DFT results

When C on the Si site complexed with C on the Si site (CSi–CSi) in β-Si<sub>3</sub>N<sub>4</sub> (space group P6<sub>3</sub>/m) (charge -1, spin 1/2, about C1 symmetry, nucleus: N with 1 C at 1.47 Å and 2 Si at 1.76 to 1.78 Å, 1.47 Å from the atom with the most spin) is calculated with HSE06 (remark: this charge is never the stable one), the principal ¹⁴N hyperfine value (smallest in size) is 1.76 MHz, the principal ¹⁴N hyperfine value (middle in size) is -4.97 MHz, the principal ¹⁴N hyperfine value (largest in size) is -5.25 MHz and the core-polarization part of the isotropic ¹⁴N hyperfine coupling is -1.19 MHz.
When O on the N site complexed with an interstitial H atom (O<sub>N</sub>–H<sub>i</sub>) in AlN (aluminum nitride) (charge +1, spin 1/2, about Cs symmetry, nucleus: N with 4 Al at 1.89 to 1.91 Å and 1 H at 2.08 Å, 2.08 Å from the atom with the most spin, mean of 2 alike) is calculated with HSE06 (remark: this charge is never the stable one), the principal ¹⁴N hyperfine value (smallest in size) is 10.8 MHz, the principal ¹⁴N hyperfine value (middle in size) is 10.9 MHz, the principal ¹⁴N hyperfine value (largest in size) is 24.7 MHz and the core-polarization part of the isotropic ¹⁴N hyperfine coupling is -4.24 MHz.